Task: estimate the r2SCAN on r2SCAN+rVV10 geometries result for a Si atom (bonded to 4 Cl, and to N of the surface) of intact adsorbed SiCl4 on amorphous Si₃N₄ slab terminated by NH₂ (4.3 nm⁻²) and NH (4.3 nm⁻²) (surface coverage 0.86 nm⁻²) (remark: one small patch, and a learned potential made the glass; the surface is metastable, as it has a lower form; a bond of the surface opens).
Answer: ground-state partial charge on Si from Bader analysis 2.90 e, Si Bader charge (core-hole state, incl. hole charge) 2.33 e and adsorbate's uptake of Bader electrons in response to core ionisation (overstates the charge transfer) 0.34

Task: estimate the PBE0-D3(BJ)//ωB97X-D3(BJ) result for gaseous SiH3(CF3) (name: (trifluoromethyl)silane) (remark: not checked against measurements; the ion is at best metastable).
Answer: adiabatic ionization energy (AIE) 10.64 eV and vertical detachment energy (VDE) of the anion 1.41 eV

Task: estimate the rev-vdW-DF2 result for CH₃C-covered Al/Ir-terminated IrAl(110) (periodic surface cell of 1.02 square nanometres).
Answer: φ (coverage 4.9 nm⁻²) 3.78 eV, q_Bader per adsorbate (average, 4.9 nm⁻²) -0.65 e, φ (coverage 5.9 nm⁻²) 3.58 eV, q_Bader per adsorbate (average, 5.9 nm⁻²) -0.66 e, φ (coverage 7.8 nm⁻²) 3.40 eV and q_Bader per adsorbate (average, 7.8 nm⁻²) -0.69 e

Task: estimate the r2SCAN+rVV10//rev-vdW-DF2 result for the reaction Ni(CH2CHCH)* → Ni* + CH2CHCH* on Al/Ni-terminated NiAl(110) precovered with 6.4 Al(CH3) per nm² (0.94 nm² cell) (remark: the same calculation in rev-vdW-DF2 missed its lab check on clean surfaces' barriers; the barrier may be far too high, as the path may not begin at the reactant's lowest pose; the saddle has no imaginary mode on a rigid slab; the barrier may be too low, as DFT didn't follow the whole path).
Answer: transition-state energy relative to that on the clean surface, both referenced to the gas phase 0.64 eV

Task: estimate the rev-vdW-DF2 result for CH₃N(C)CH₂CNCH₂ on Co(0001).
Answer: Bader charge on the adsorbate (net) -0.93 e, work function change upon adsorption at one adsorbate per 0.85 nm² -1.54 eV and ω_max of the adsorbate (harmonic) 3064 1/cm

Task: estimate the r2SCAN+rVV10 result for wurtzite GaN co-doped with Zn (16.7% of cation sites) and Ti (16.7% of cation sites) ((0001) film, +2% epitaxial strain, one Ga₃₂Zn₈Ti₈N₄₈ SQS supercell) (remark: not checked against measurements).
Answer: longitudinal bulk acoustic wave velocity along the c axis, open circuit 7.27 km s⁻¹

Q: What does r2SCAN-D4/SMD//B3LYP-D4 give for the cleavage of the Ge-H bond in GeH(GeH₃)(OH)-H (Ge cluster model) by aqueous OH⁻ (microsolvated by 3 extra waters, 1 mol/L etchant, associative route) (remark: this method missed its lab check)?
A: The relative Gibbs energy of the post-reaction complex (25 °C, separated reactants as zero) is -6.8 kJ/mol.

Task: estimate the r²SCAN result for a Ga atom (bonded to 4 O at 1.83 to 1.91 Å) in In-Ga-Zn oxide (amorphous, 1:3:2 metal atomic ratio) (pristine, quenched model 5) (remark: such values missed their lab check; a learned potential made the glass; the sign means little, as η is near 1).
Answer: C_Q(⁷¹Ga) -11.2 MHz and EFG asymmetry parameter η 0.99

Task: estimate the scalar-relativistic PBE0 result for a pair of neutral N and Pb atoms in vacuum (state: lowest found, energy reference: free atoms) (remark: not checked against measurements).
Answer: interatomic potential energy U(r) at r = 0.5 Å 925.2 eV, interatomic potential energy U(r) at r = 0.6 Å 518.5 eV and interatomic potential energy U(r) at r = 0.7 Å 302.3 eV

Q: What does harmonic transition-state theory on RPBE//rev-vdW-DF2 give for the reaction Mo(N(CH3)2)2(NH2)* → Mo(N(CH3)2)2* + NH2* on Mo/N-terminated β-Mo2N(001)?
A: The log10 kf(200 °C) in s⁻¹ is -0.4, the log10 kf(300 °C) in s⁻¹ is 1.7, the log10 kf(400 °C) in s⁻¹ is 3.2 and the base-10 logarithm of the per-site reverse rate constant in s⁻¹ at 300 °C and unit coverages is 5.3.

Q: What does transition-state theory on CCSD(T)//PBE0-D3(BJ) give for the gas-phase reaction LaCp3 + H2O → LaCp2(OH) + CpH (remark: not checked against measurements; the saddle lies below the separated products; the barrier from the reactants' complex may be much higher)?
A: The log10(k′/s⁻¹), with k′ the pseudo-first-order rate constant at 100 Pa co-reactant and 200 °C is -1.1, the log10(k′/s⁻¹), with k′ the pseudo-first-order rate constant at 100 Pa co-reactant and 300 °C is -0.4 and the log10(k′/s⁻¹), with k′ the pseudo-first-order rate constant at 100 Pa co-reactant and 400 °C is 0.2.

Q: What does r2SCAN+rVV10//rev-vdW-DF2 give for the reaction RuH2(PF3)2* → RuH2(PF3)* + PF3* on Al-terminated RuAl(100) (remark: the same calculation in rev-vdW-DF2 missed its lab check)?
A: The barrier height from the adsorbed reactant to the transition state is 2.10 eV.

Task: estimate the HSE06 (relaxed in HSE06) result for two H trapped at one O vacancy in amorphous InGaZnO₄ (site mean) (remark: a learned potential made the glass; not checked against measurements).
Answer: reaction energy per H atom for vacancy filling by H₂ gas (negative if favourable), vacancy charge 0 empty and 0 filled, EF at the conduction band minimum 0.18 eV and reaction energy per H atom for vacancy filling by H₂ gas (negative if favourable), vacancy charge +2 empty and 0 filled, EF at the conduction band minimum 0.04 eV

Task: estimate the HSE06 on r2SCAN+rVV10 geometries result for a 180° domain wall on (10-10) in wurtzite-type AlN containing a N vacancy (zigzag IDB* model, biaxial basal strain Δa/a = +2%, one defect (q = +1) in each 93 Å² of wall) (remark: not checked against measurements; uncorrected for its images' field, which can attract the wall).
Answer: binding energy of the defect to the domain wall, positive for attraction 0.177 eV and magnitude of ΔE between the domains on either side of the wall 0.000 eV

Task: estimate the r²SCAN result for Mg on Si's site next to Sn on Si's site in α-quartz SiO2 (space group P3221) (net spin 2 μB at charge +2 and 1 μB at charge +1, in a metastable form at charge +1) (remark: it has rearranged away from the named sites; the same atoms are lower as another defect; one charge would lose its carrier to a band; such energies were too low in their lab check).
Answer: vertical luminescence energy for conduction-band electron capture, initial defect charge +2 5.94 eV and vertical optical ionization energy, hole to the valence band, initial charge state +2 0.67 eV

Task: estimate the ωB97M-V without VV10//ωB97X-D3(BJ) result for gaseous IrF5 (name: iridium pentafluoride).
Answer: net dipole moment 1.29 D

Task: estimate the transition-state theory on optB88-vdW//r2SCAN+rVV10 result for the reaction O-H* + HfCp(NMe2)3 → O-Hf(C5H5)(NMe2)2* + HNMe2 (HfCp(NMe2)3 = (cyclopentadienyl)tris(dimethylamido)hafnium) at a full inhibitor layer of acetic acid (bound by AcOH + OH* → C2H3O2* + H2O; 6.7 per nm²), less one molecule per cell, on amorphous HfO2 with 6.7 OH per nm² (1.19 nm² cell, gas at 10 Pa) (remark: not checked against measurements; a surface atom is drawn up, over an unknown barrier; from a constrained structure, not a true saddle; one patch of a glass that a learned potential made; other bonds change too; the top may be a constrained point on the way into the layer; with estimated vibrations).
Answer: log10 kr (reverse reaction, kr in s⁻¹) at 250 °C -9.4

Task: estimate the r2SCAN+rVV10 result for one Kr atom in porous organosilicate glass (SiCOH) with two methyl groups to three Si (modelled as Si27C18O45H54) (at one cell's bottleneck, centred 2.69 Å from the nearest atom of the undisturbed glass, closest contact Kr to H 2.78 Å) (remark: the glass is a bond-switching model).
Answer: jump length across the barrier 4.3 Å, max net atomic shift over the hop (glass atoms only) 0.6 Å, ΔE‡ for that one hop from the shallower to the deeper site (coarser settings) 0.08 eV and diffusion barrier of that individual hop from its more stable site, with coarser settings 0.11 eV

Q: What does r2SCAN-D4//ωB97X-D3(BJ) give for the gas-phase dissociative ionization e⁻ + Ir(hfac) → Ir⁺ + hfac + 2 e⁻ (hfac: hexafluoroacetylacetonato) (remark: not checked against measurements; includes a large, rough spin-orbit shift; a ground state's spin is unsure)?
A: The thermochemical reaction threshold ΔE(0 K) is 12.59 eV.

Task: estimate the PBE0-D3(BJ)//ωB97X-D3(BJ) result for the gas-phase dissociative ionization e⁻ + TiF3Cl → TiF2Cl⁺ + F + 2 e⁻ (remark: not checked against measurements).
Answer: thermochemical reaction threshold ΔE(0 K) 14.72 eV

Q: What does optB88-vdW//rev-vdW-DF2 give for the surface reaction CH₄* → CH₃* + H* on the Si-terminated PtSi(011) surface (axes b < a < c) (remark: the same calculation in rev-vdW-DF2 missed its lab check)?
A: The barrier height from the adsorbed reactant to the transition state is 1.36 eV and the transition-state energy referenced to the vapour-phase reactant is 1.18 eV.

Task: estimate the rev-vdW-DF2 result for OSiO on Ir(211).
Answer: Bader charge on the adsorbate (net) -0.03 e, work function change upon adsorption at one adsorbate per 1.09 nm² 0.26 eV and ω_max of the adsorbate (harmonic) 963 1/cm

Q: What does HSE06-D3(BJ)//r2SCAN+rVV10 with a ωB97M-V cluster correction give for the etch step (*Si)(*SiF)2SiF + HF(g) → (*Si)(*SiF)SiF2 + *SiHF (HF breaking the Si-Si chain bond) on Si(110):F (1 F per top Si) (lateral cell size: 1.25 nm²) (remark: r2SCAN+rVV10 missed its lab check on barriers)?
A: The E(TS) − E(adsorbed reactants) is 2.17 eV, the transition state energy ETS referenced to the free reactants is 1.95 eV, the back-reaction barrier is 2.28 eV and the overall activation barrier ΔE‡ (largest uphill difference between any state and a subsequent one) is 2.17 eV.

Q: What does RPBE//rev-vdW-DF2 give for Al(C2H5)2Cp adsorbed on Al/Co-terminated CoAl(110) (remark: the same calculation in rev-vdW-DF2 missed its lab check)?
A: The formation energy (against Al(C2H5)2Cp(g)) is -0.88 eV and the E_f [reference phases: Al(s), CH₄(g), H₂(g)] is 8.86 eV.